First-principles data

amorphous InGaZnO4 of low density (5.53 g/cm³), O atom (bonded to 2 In and 1 Ga; 3.24 Å from the defect) at interstitial H (charge +1; as a hydroxyl; nearest metals In at 2.5 Å, Zn at 2.6 Å, In at 2.6 Å, Zn at 2.7 Å and Ga at 2.9 Å) | LAK on r2SCAN geometries (remark: such values missed their lab check; a learned potential made the glass; includes a lasting rearrangement of the glass) | ¹⁷O quadrupolar coupling constant C_Q 4.30 MHz
bare Co(0001), surface Co atom (bonded to 9 Co, and to Cl of the adsorbate; 0.1 Å above the adsorbate-free surface's top heavy atom; one of 4 alike) beside intact adsorbed HfCl4, coverage 1.19 per nm² | r2SCAN ΔSCF on r2SCAN+rVV10 geometries (remark: its lab check passed, but had no case like this; about the mean of a spin-split line) | Co 2p3/2 CLS relative to the substrate component -0.17 eV | initial-state part of BE(Co 2p3/2) − BE(substrate Co 2p3/2) -0.18 eV | final-state term of ΔEB(Co 2p3/2) relative to the substrate peak 0.01 eV
CH₃NH₂ adspecies on the Si termination of NiSi₂(111) | optB88-vdW//rev-vdW-DF2 (remark: the same calculation in rev-vdW-DF2 missed its lab check on binding energies) | adsorption free energy in the harmonic approximation at 200 °C and 10 Pa 0.18 eV | adsorption free energy in the harmonic approximation at 300 °C and 10 Pa 0.42 eV | adsorption free energy in the harmonic approximation at 400 °C and 10 Pa 0.66 eV
N-intercalated hcp Ru(10-10) / hcp Ru(10-10) junction at 6.9 N atoms per nm², written bottom/top, parallel close-packed rows | r2SCAN (remark: an idealized interface) | average QTAIM (Bader) charge of the interlayer N atoms -1.06 e | nearest-neighbor N-Ru distance (shortest) 1.99 angstrom